With DFT (LDA), we obtain for TiNbCu3 in I4mm a net spin moment of 0.0 Bohr magnetons per atom. With MACE-MPA-0 (machine-learned potential), we obtain for tetragonal Ba2ZrSnO6 in P4/mmm a VRH shear modulus G of 82.97 GPa, a polycrystalline Young's modulus (Hill) of 207.5 GPa, a νH of 0.250, a polycrystalline longitudinal elastic wave velocity vl of 6.234 km/s, a speed of sound (shear waves, polycrystal) of 3.598 km/s and a Debye temperature from elastic constants of 481.8 K. With r2SCAN+D3(BJ), we obtain for Mo4Se7Te in Cm (+2% uniaxial strain along [001], other dimensions held) an orientationally averaged effective hole mass (harmonic average) of 0.943 m0, an E_strain of 4.196 meV per atom and an axial stress under uniaxial loading (tensile positive) of 3.308 GPa. With DFT-r2SCAN, we obtain for tetragonal WAs in I41md a lowest zone-centre optic mode frequency (negative when imaginary) of 98.08 cm⁻¹. With DFT-PBE, we obtain for PtNi5 in P2/m (+0.75% uniaxial strain along [010]) a calculated VBM–CBM gap of 0.0 eV. Calculations on hexagonal WSbI in P-6m2 (at 3 GPa) with rev-vdW-DF2 yield an a-axis lattice constant of 3.339 angstrom, a lattice parameter c of 14.29 angstrom, a ρ of 10.41 g/cm3, a mean distance to the closest neighbouring atom of 2.790 angstrom, a minimum first-shell coordination distance d_min of W of 2.776 angstrom and a longest center-to-vertex distance in the W coordination polyhedron of 2.804 angstrom. Calculations on orthorhombic GaAlAs2 in Pmc21 with PBE+D4 yield a mean atomic volume of 23 Å³/atom. With PET-OMat-S (machine-learned potential), we obtain for monoclinic Mo6C5 in C2/m (remark: without LO-TO splitting) a maximum zone-center phonon frequency (no LO-TO splitting) of 728 cm⁻¹. With DFT-PBE, we obtain for tetragonal AlTaO4 in P-4m2 (remark: doubtful: it includes the strain energy of another functional's geometry) an E_f of -2.8 eV per atom. With PET-OMat-S (machine-learned potential), we obtain for orthorhombic YIn2N3 in Immm (+0.8% biaxial strain in the (001) plane) an E_strain of 1.859 meV per atom and an average in-plane normal stress (+ tensile, − compressive) of 2.678 GPa. Calculations on tetragonal RuCoNi2Si8 in P4mm with DFT (LDA) yield an electronic DOS in a window of about ±0.4 eV centered on the Fermi energy of 0.288 states/eV per atom. With DFT-PBE, we obtain for trigonal InGaAlSb3 in P3m1 a mean atomic volume of 32 Å³/atom. Calculations on tetragonal Ga4Sn3Pb in I-42m with DFT-PBEsol yield a mean atomic volume of 23 Å³/atom. With PET-OMat-S (machine-learned potential), we obtain for monoclinic Pt3Co5Si8 in Cm an E_f of -0.6 eV per atom. Calculations on cubic Ti3Cu in Pm-3n (on the lattice of Ti3Au) with rVV10 (remark: doubtful: the average over energy may be far from the value at the Fermi level itself, and can even change the other way) yield an electronic DOS in a window of about ±0.2 eV centered on the Fermi energy of 1.468 states/eV per atom. With DFT-PBEsol, we obtain for tetragonal Cu4SbAs in P4mm an electronic DOS in a window of about ±0.2 eV centered on the Fermi energy of 0.316 states/eV per atom. With PET-MAD-S 1.6 (machine-learned potential), we obtain for SrCu2O3 in Cmmm (-1.2% biaxial strain in the (010) plane) a mean atomic volume of 13 Å³/atom. With PBE+D3(BJ), we obtain for hexagonal Al6N5P in P-6m2 an electron effective mass of 0.23 m0. With DFT-PBEsol, we obtain for rhombohedral CoCu in R-3m an a-axis lattice constant of 2.458 angstrom, a lattice parameter c of 12.44 angstrom, a ρ of 9.374 g/cm3 and a mean distance to the closest neighbouring atom of 2.458 angstrom. With PET-OMat-S (machine-learned potential), we obtain for tetragonal YAu2 in I4/mmm (on the lattice of ScAu2) a lowest zone-centre optic mode frequency (negative when imaginary) of 103.6 cm⁻¹. Calculations on α-SnSe with DFT-PBE yield an orientationally averaged effective hole mass (harmonic average) of 0.247 m0. Experimentally, it has a hole mass of 0.15 m_e (orthorhombic, density-of-states). Calculations on GaAl2N3 in Cmc21 with DFT-PBEsol yield a lowest zone-centre optic mode frequency (negative when imaginary) of 133.2 cm⁻¹ and an average ε∞ of 4.957. With PBE+D3(BJ), we obtain for Ga3AlAs3Sb in P3m1 (-2.4% biaxial strain in the (10-10) plane) a calculated VBM–CBM gap of 0.0 eV. Calculations on rhombohedral ScBiTi2O6 in R3 with SevenNet-l3i5 (machine-learned potential) yield a mean atomic volume of 12 Å³/atom. With DFT-PBE, we obtain for monoclinic Ga3AlN4 in Pm (-2% biaxial strain in the (001) plane) a longest center-to-vertex distance in the Al coordination polyhedron of 1.900 angstrom and a perpendicular strain ε⊥ along the (001) normal of 1.242 %. Calculations on tetragonal GaAl2PAs2 in I-4m2 (+2% biaxial strain in the (001) plane) with DFT-r2SCAN yield a mean atomic volume of 22 Å³/atom. With DFT-PBE, we obtain for tetragonal HfZrSi2S8 in I-4m2 (remark: without LO-TO splitting) a maximum zone-center phonon frequency (no LO-TO splitting) of 568 cm⁻¹. With DFT-HSE06, we obtain for β-Ge3N4 in P63/m (+2.4% biaxial strain in the (0001) plane) a calculated VBM–CBM gap of 2.9 eV. With DFT-PBE, we obtain for tetragonal HfTiSe4 in I41/amd (remark: without LO-TO splitting) a maximum zone-center phonon frequency (no LO-TO splitting) of 349 cm⁻¹. With PW91, we obtain for ZrOHCl in Pmm2 (+0.8% biaxial strain in the (001) plane) an electronic DOS in a window of about ±0.2 eV centered on the Fermi energy of 0.576 states/eV per atom and a Fermi velocity averaged over the Fermi surface of 2.147 10⁵ m/s. Calculations on trigonal PtCuSn2 in P-3m1 (+1.6% biaxial strain in the (0001) plane) with DFT-PBE yield an electronic DOS in a window of about ±0.2 eV centered on the Fermi energy of 0.407 states/eV per atom and a Fermi velocity averaged over the Fermi surface of 8.434 10⁵ m/s. Calculations on rhombohedral Ce2SrPbO6 in R3 with HSEsol yield a calculated VBM–CBM gap of 3.6 eV.